Calculations on Mo(CO)6 adsorbed on a full inhibitor layer of pivalic acid (bound by tBuCOOH + OH* → C5H9O2* + H2O; 2.8 per nm²) on amorphous SiO2 surface bearing 4.1 OH groups per nm² (1.45 nm² cell) with rev-vdW-DF2//r²SCAN+rVV10 (remark: not checked against measurements; one patch of a glass that a learned potential made; the slab has a lower form) yield a molecular adsorption energy (negative if bound) of -0.48 eV.